Simulation summary

Within r2SCAN on r2SCAN+rVV10 geometries, a surface N atom (bonded to 2 H and Si, and to Hf of the adsorbate; 0.1 Å above the adsorbate-free surface's top heavy atom; one of 3 alike) beside the adsorbed product of the step Hf-N-H* + Ti(NMe2)4 → Hf-N-Ti(NMe2)3* + HNMe2 (earlier: HfCl4 binds at N-H and loses Cl as HCl, then NH3 replaces the grafted group's Cl with NH2, releasing HCl (three times)) on β-Si3N4(0001) with 6.0 NH2 and 6.0 NH per nm² (coverage 0.67 per nm²) (remark: the product may have lower forms) is found to have a Bader charge of N (ground state) of -1.62 e, a Bader charge of N (with the core hole, counting its charge) of -1.45 e and a range of the initial-state N 1s shifts over the like atoms (highest less lowest) of 0.15 eV.